We ran rev-vdW-DF2 on a (110) surface slab of NbTaTc$_2$ (about 9 Å thick, with Ti for the outermost Ta) and found that its DOS within ~0.2 eV of E$_F$ is 0.861 states/eV per atom.